Computed values

Q: What does r2SCAN give for BaYCuFeO5 [P4mm]?
A: The shear modulus μ is 66 GPa and the elastic modulus (E) is 168 GPa.

Task: estimate the r2SCAN result for calcium magnesium nitride [P-3m1].
Answer: density 2.96 g cm⁻³, energy above the convex hull of competing phases -48 meV per atom and cohesion energy 4.00 eV per atom

Task: estimate the HSE06 result for MgCdZn2S4 [I-42m].
Answer: calculated VBM–CBM gap 3.22 eV

Task: estimate the r2SCAN result for Th2PdSi3 [Fmmm].
Answer: incompressibility 129 GPa